Calculated properties

Formula & Functional & d(Al-Cl) for the reacting bond of reactant 1 [Å] & Mayer bond index for the Al-Cl bond that reacts in the first reactant & Hirshfeld atomic charge on aluminum in reactant 1 [e] \\
\hline
insertion reaction AlCl₃ + GeH₂ → Al(GeH₂Cl)Cl₂ in the gas phase & ωB97X-D3(BJ) & 2.07 & 1.27 & 0.54 \\